First-principles data

With LAK on r²SCAN geometries, we obtain for an O atom (bonded to 1 In and 2 Ga; 3.34 Å from the defect) at interstitial H (charge -1; as a hydroxyl; nearest metals Zn at 2.3 Å, Zn at 2.4 Å, Ga at 2.7 Å, Zn at 2.9 Å and Ga at 3.0 Å) in non-crystalline In–Ga–Zn oxide with [In]:[Ga]:[Zn] = 2:1:3 (remark: such values missed their lab check; a learned potential made the glass; it may ionize in a larger cell; metals trap two of the electrons, and in HSE06 such forms are almost never as stable as charge +1) a ¹⁷O QCC (C_Q) of 5.00 MHz.
With r²SCAN+rVV10, we obtain for a RuO2(110)/BaTiO3(001)/RuO2(110) capacitor (P4mm film, O-terminated electrodes) under short-circuit conditions (11 cation planes thick, ending in BaO, rutile RuO2 strained to fit the film, single domain, polarity named as it started, planes counted from the interface that the polarization points away from) (remark: not checked against measurements; the film didn't stay uniform, so its phase and any polarization are only the starting ones; an interface reacted) a N(EF) in cation plane 7 of 1.5e-06 per eV per cation, a N(EF) in cation plane 8 of 0.00014 per eV per cation, a N(EF) in cation plane 9 of 0.00010 per eV per cation, a N(EF) in cation plane 10 of 0.0030 per eV per cation and a N(EF) in cation plane 11 of 0.014 per eV per cation.
With DD-r²SCAN, we obtain for the iron-vacancy pair (Fe_Ga–v_N) in GaN (net spin 5 μB at charge +1 and 4 μB at charge 0) (remark: such barriers missed their lab check, and real ones can be far lower) a Marcus barrier height for electron trapping at the defect with charge +1 of 0.76 eV, a classical barrier to hole trapping by the defect in charge state 0, from configuration-coordinate curves of 0.80 eV and a non-radiative hole-capture barrier by Marcus theory, starting from charge state 0 of 0.79 eV.
With r²SCAN+rVV10, we obtain for the etch step *TaOCl2 + *Cl → TaOCl3(g) (the Ta is an adatom, and takes Cl from the terrace) on Ta(110) with 4.9 Cl per nm² on its terrace (1.23 nm² cell) (remark: not checked against measurements; a higher saddle may lie on the way) an activation barrier of 0.66 eV, a backward barrier from the adsorbed product state of 0.26 eV and an effective activation energy Ea,eff (largest uphill climb from any state to a later one, desorption included) of 4.67 eV.
Calculations on substitutional Pd on the Ti site in amorphous Ti42Si8N50 (mean over sites) with DFT (r2SCAN) (remark: not checked against measurements; a learned potential made the glass; other atoms move most in some hops; some hops differ from the host atom's; only 2 sites gave a value; sites were chosen for an easy hop of the host's atom) yield an activation energy of the vacancy hop relative to that of Ti itself (difference in barriers minus vacancy binding) of 0.13 eV.
With rev-vdW-DF2, we obtain for CH4(ads) on CH3-precovered Rh(211) with a CH3 areal density of 7.5 × 10^14 cm⁻² (1.07 nm² cell) a Bader charge on the adsorbate (net) of -0.01 e, a ΔWF on adsorption of -0.01 eV and a highest adsorbate normal-mode frequency (harmonic approximation) of 3058 1/cm.
Calculations on the reaction SiH4* → SiH3* + H* on Ru(10-15) precovered with 1.8 acac per nm² (1.69 nm² cell, acac: acetylacetonate) with harmonic transition-state theory on optB88-vdW//rev-vdW-DF2 (remark: the same calculation in rev-vdW-DF2 missed its lab check on clean surfaces' barriers; an adsorbed state may be short-lived; it may split as it lands) yield a base-10 logarithm of the forward reaction rate constant in s⁻¹ at 200 °C of 12.9, a base-10 logarithm of the forward reaction rate constant in s⁻¹ at 300 °C of 12.9 and a base-10 logarithm of the forward reaction rate constant in s⁻¹ at 400 °C of 12.9.
Calculations on gold at the hafnium position (Au_Hf) in ordered Hf0.5Zr0.5O2 (space group Pc) (net spin 1 μB at charge 0 and 0 μB at charge -1) with hybrid DFT (HSE06) (remark: such barriers missed their lab check, and real ones can be far lower) yield a Marcus barrier height for electron trapping at the defect with charge 0 of 1.99 eV.
Calculations on one Pt atom adsorbed on Si(111) with each topmost Si atom capped by a single Cl with rev-vdW-DF2 (remark: the same calculation in r2SCAN+rVV10 missed its lab check on metal adatoms; the adatom is metastable, as it's lower once it enters or rearranges the surface; it lies within the top layers, so is no ordinary adatom) yield an adsorption energy relative to the free atom (negative = bound) of -4.555 eV.
Calculations on the silicon-oxygen pair (Si_C–O_i) in 4H-SiC (on the hexagonal site of C, net spin 1 μB at charge -1 and 0 μB at charge -2) with DFT (r2SCAN) (remark: one charge is never the lowest (negative U); such values missed their lab check) yield a structural relaxation energy of the q = -1 state from the atomic positions of the q = -2 state of 0.67 eV, a HR factor, q = -1, starting at the q = -2 geometry of 14, an effective phonon energy at charge -1, -1/-2 configuration coordinate of 43 meV, a structural relaxation energy of the q = -2 state from the atomic positions of the q = -1 state of 0.67 eV, a HR factor, q = -2, starting at the q = -1 geometry of 14 and an effective phonon energy at charge -2, -1/-2 configuration coordinate of 42 meV.
Calculations on AlHF2 on the mixed aluminum/ruthenium-terminated RuAl (110) surface with RPBE//rev-vdW-DF2 (remark: the same calculation in rev-vdW-DF2 missed its lab check on binding energies) yield a harmonic free energy of adsorption at 10 Pa and 200 °C of -0.82 eV, a harmonic free energy of adsorption at 10 Pa and 300 °C of -0.57 eV and a harmonic free energy of adsorption at 10 Pa and 400 °C of -0.31 eV.
With hybrid DFT (HSE06), we obtain for an adatom of Ni on the S face on free-standing monolayer WSSe (Janus 2H) (remark: such sites, shapes and spins missed their lab check) a total spin moment, charge state +1 of 1 μ_B, a nearest-neighbour Ni–S distance in charge state +1 of 2.26 Å, a height of nickel above the surface atomic plane of the 2D layer (charge state +1) of 1.21 Å, a Bader charge of the Ni atom in charge state +1 of 0.63 e, a total spin moment, charge state 0 of 0.0 μ_B and a nearest-neighbour Ni–S distance in charge state 0 of 2.13 Å.